Simulation summary

We ran GGA-PBEsol on the GaAuCa(100) surface (No. 12) (7.7 Å slab) and found that its γ_surf is 1.1 J/m^2.

When a neutral Ac monovacancy (next to 1 N and 3 O) in Ac₂NOCl (No. 156) (30-site supercell, all Δμ = 0 relative to the elemental phases) is calculated with GAM (remark: doubtful: it includes the strain energy of another functional's geometry), the formation enthalpy is 6.6 eV.

When the (110) surface of MnFe2Co3 (P4/mmm) (8.0 Å film) is calculated with GGA-PBEsol, the γ_surf is 2.8 J/m^2.

When ScY₂C (No. 15) is calculated with DFT-LDA, the near-Fermi-level density of states (DOS, window half-width ≈ 0.4 eV) is 1.169 states/eV per atom.

We ran BLYP on the MoCsO₃(001) surface (No. 11) (14.2 Å slab) and found that its net spin moment is 0.2 μB/atom.

When a neutral N interstitial in Hg₄Ni (No. 229) (periodic cell with 25 atoms) is calculated with r2SCAN meta-GGA, the near-Fermi-level density of states (DOS, window half-width ≈ 0.4 eV) is 0.325 states/eV per atom.

When In at the Cd position (site 1 of 3) in ordered Cd₀.₇₅Hg₀.₂₅Se (No. 6) (site fraction 1/12) is calculated with HSE06 hybrid DFT, the theoretical max. energy gap near EF is 0.851 eV and the theoretical electronic gap between occupied and empty levels is 0.000 eV.

We ran vdW-DF-cx on the Al₂GaPAs₂(100) surface (No. 71) (5.4 Å slab) (remark: doubtful: it includes the strain energy of another functional's geometry) and found that its γ_surf is 1.1 J/m^2.

We ran DFT-LDA on the PbB₂Se₄(100) surface (No. 97) (11.1 Å slab) and found that its valence band maximum below the vacuum level is 5.7 eV.

When a neutral Ni monovacancy in NiSr₄O₆ (No. 167) (44-site supercell, all Δμ = 0 relative to the elemental phases) is calculated with r2SCAN+rVV10, the formation enthalpy is 7.1 eV.

When a neutral Ge monovacancy in HfGe₃Si₂N₈ (No. 160) (periodic cell with 28 atoms) is calculated with r2SCAN meta-GGA, the mean outward relaxation of the nearest neighbours around the defect is 0.072 Å and the maximum atomic displacement in the host lattice is 1.456 Å.

When the Ga₂Zn₂Ca₂Sr(11-20) surface (No. 166) (11.2 Å slab) is calculated with HSE12, the WF is 3.4 eV.

When TaNbInC (P-6m2) is calculated with GGA-PBEsol, the lowest zone-center optical phonon frequency (negative if imaginary) is 60.12 cm^-1.

When AlWO₄ (No. 65) is calculated with optB86b-vdW, the near-Fermi-level density of states (DOS, window half-width ≈ 0.2 eV) is 0.201 states/eV per atom.

When Nb₂PdS₆ (No. 12) is calculated with r2SCAN+D3(BJ), the lattice parameter along the a axis is 11.80 Å, the b-axis length is 3.276 Å, the lattice parameter c is 9.938 Å, the ρ is 4.642 g/cm³, the avg. NN distance rNN is 2.399 Å and the conventional unit-cell parameter β is 115.5 deg.

We ran HISS on Pt at the Co position in cubic Laves phase Co₂Ti (site fraction 1/16) and found that its near-Fermi-level density of states (DOS, window half-width ≈ 0.4 eV) is 0.769 states/eV per atom.